Within rev-vdW-DF2//r2SCAN+rVV10, the removal of one surface atom as SiHBr2(g) on HBr/Si(100) at a coverage of 6.8 HBr per nm², starting from the clean p(2×2) buckled-dimer surface (1.18 nm² supercell) (remark: not checked against measurements; a rebuilt layer, which a real surface needn't reach; an upper bound) is found to have a removal energy (at the easiest site found, with any ligands taken from the surface) of 2.91 eV.